DFT results

1. diamond (carbon), silicon on a lattice site paired with magnesium on a lattice site, charge -1, spin 1/2, about Cs symmetry, nucleus: Si with 4 C at 1.83 to 1.94 Å and 1 Mg at 2.22 Å, part of the defect, 1.94 Å from the atom with the most spin: HSE (remark: the isotropic part lacks core polarization) weakest principal silicon-29 hyperfine coupling 1.66 MHz, median-magnitude eigenvalue of A(²⁹Si) 2.59 MHz, silicon-29 hyperfine interaction along the principal axis of strongest coupling -7.99 MHz
2. Si (silicon), lithium interstitial defect paired with gold on a lattice site, charge +1, spin 3/2, about C3v symmetry, nucleus: Si with 4 Si at 2.34 to 2.40 Å and 1 Li at 2.45 Å, 4.02 Å from the atom with the most spin, mean of 3 alike: HSE (remark: the ground state is unsure; the isotropic part lacks core polarization) weakest principal silicon-29 hyperfine coupling 0.17 MHz, median-magnitude eigenvalue of A(²⁹Si) 0.27 MHz, silicon-29 hyperfine interaction along the principal axis of strongest coupling -5.05 MHz